Crystal & Symmetry & Theory & Result \\
\hline
C$_{10}$H$_{7}$BrClNO & No. 2 & r²SCAN+rVV10 & dE_g/dP -90.6 meV/GPa; theoretical band gap volume deformation potential 1.04 eV; theoretical volume deformation potential of the minimum direct band gap 0.05 eV; bulk modulus 11.5 GPa \\
argentic fluoride (AgF$_{2}$) & No. 64 & r²SCAN+rVV10 & dE_g/dP -11.0 meV/GPa; theoretical band gap volume deformation potential 0.65 eV; theoretical volume deformation potential of the minimum direct band gap -0.03 eV; relative change in magnetic moment per unit volumetric strain, (dM/M)/(dV/V) -0.29; bulk modulus 59.7 GPa \\
Na$_{6}$Sn$_{2}$S$_{7}$ & No. 15 & r2SCAN & dE_g/dP 28.8 meV/GPa; theoretical band gap volume deformation potential -0.70 eV; theoretical volume deformation potential of the minimum direct band gap -0.70 eV; bulk modulus 24.4 GPa \\
Ni$_{2}$Mn$_{3}$O$_{8}$ & No. 12 & r²SCAN+U & dE_g/dP 14.2 meV/GPa; theoretical band gap volume deformation potential -2.08 eV; theoretical volume deformation potential of the minimum direct band gap -2.55 eV; relative change in magnetic moment per unit volumetric strain, (dM/M)/(dV/V) 0.43; bulk modulus 146 GPa \\